Calculations on KAmW2O8 (space group C2/m, No. 12) with r2SCAN yield an occupation n_3p per K atom of 6.0, an occupied K 3p band centre relative to the VBM of -12.79 eV, an occupation n_6d per Am atom of 1.0, an occupied Am 6d band centre relative to the VBM of -4.74 eV, an occupation n_5f per Am atom of 6.2 and an occupied Am 5f band centre relative to the VBM of -0.44 eV.
Calculations on Ho2Si2O7 (space group Pnma) with r2SCAN shifted to the HSE06 gap yield an a-axis refractive index at 589 nm of 1.74, a real part of the refractive index for E ∥ b at 589 nm of 1.75 and a refractive index n_c at 589 nm of 1.74.
Calculations on CuSnF6 (space group P-1, No. 2) with HSE06 yield a maximum absolute site-projected moment within Cu spheres of 0.85 μB.
With r2SCAN, we obtain for TiCoBeGa (space group F-43m) an energy separation ΔE to the next valence band of 0.00 eV.
With r2SCAN, we obtain for Pd5Cu2Ag (space group I4/mmm) a ⟨q_Bader⟩(Pd) of -0.14 e, a ⟨q_Bader⟩(Cu) of 0.30 e and a ⟨q_Bader⟩(Ag) of 0.10 e.
Calculations on Ta4WSe10 (space group Cm) with r2SCAN+rVV10 yield a calculated bandgap of 0.00 eV.
With r2SCAN shifted to the HSE06 gap, we obtain for LiGdO2 (space group P21/c, No. 14) a direct-transition absorption onset at α = 1 × 10⁴ cm⁻¹ of 5.62 eV, a calculated absorption edge offset above E_g of 0.28 eV, a direct-transition absorption onset at α = 10 × 10⁴ cm⁻¹ of 6.27 eV, a direct-transition absorption coefficient α(589 nm) of 0.00 per μm and an ideal PCE at 0.5 μm absorber thickness (direct transitions only) of 0.0 %.
With r2SCAN, we obtain for Rh2PdIn3 (space group P4/mmm, No. 123) an occupation n_4d per Rh atom of 8.5, a normalized first moment of the occupied Rh 4d projected density of states about E_F of -2.50 eV, an occupation n_4d per Pd atom of 9.4, a normalized first moment of the occupied Pd 4d projected density of states about E_F of -3.42 eV, an occupation n_5s per In atom of 0.9 and a normalized first moment of the occupied In 5s projected density of states about E_F of -6.99 eV.
With r2SCAN, we obtain for HfZrCuZn (space group F-43m, No. 216) an occupation n_5d per Hf atom of 3.3, a normalized first moment of the occupied Hf 5d projected density of states about E_F of -1.89 eV, an occupation n_4d per Zr atom of 3.4, a normalized first moment of the occupied Zr 4d projected density of states about E_F of -1.82 eV, an occupation n_3d per Cu atom of 9.6 and a normalized first moment of the occupied Cu 3d projected density of states about E_F of -3.19 eV.
With r2SCAN+rVV10 shifted to the HSE06 gap, we obtain for TiS2 (space group R-3m) a calculated absorption edge offset above E_g of 0.50 eV, a direct-transition absorption onset at α = 10 × 10⁴ cm⁻¹ of 1.23 eV, a direct-transition absorption coefficient α(589 nm) of 23 per μm and an ideal PCE at 0.5 μm absorber thickness (direct transitions only) of 14.3 %.
Calculations on Ca3PN (space group Pm-3m, No. 221) with HSE06 yield a calculated E_g (direct) of 1.63 eV and a calculated band gap including spin-orbit coupling of 1.62 eV.
With HSE06, we obtain for CuHg2TeO6 (space group C2/m, No. 12) a calculated E_g (direct) of 1.53 eV and a calculated band gap including spin-orbit coupling of 1.52 eV.